Computed values

* a-InGaZnO4 (low density, 5.24 g/cc), Zn atom (neighbours O at 1.93, 1.95 and 1.99 Å; H at 1.72 Å; nearest metal Zn at 2.85 Å; 1.72 Å from the defect) at an O vacancy holding one H (charge -1; as H on metal; the missing O was bonded to 2 In and 2 Zn; nearest metals Zn at 2.1 Å, In at 2.2 Å, In at 2.3 Å, Zn at 2.3 Å and Ga at 3.4 Å): r2SCAN (remark: such values missed their lab check; a learned potential made the glass; it may ionize in a larger cell; metals trap two of the electrons, and in HSE06 such forms are almost never as stable as charge +1) quadrupole coupling C_Q of ⁶⁷Zn 16.3 MHz, field-gradient asymmetry η 0.82